DFT results

## gaseous Y(vinyl)3, name: trivinylyttrium
ωB97M-V//ωB97X-D3(BJ) results
C 2p character of the orbital vacated on vertical ionization: 67 %
H 1s character of the orbital vacated on vertical ionization: 10 %
C 2s character of the orbital vacated on vertical ionization: 9 %
Y 4d character of the orbital vacated on vertical ionization: 9 %
rms radius of the hole orbital for vertical ionization: 2.2 Å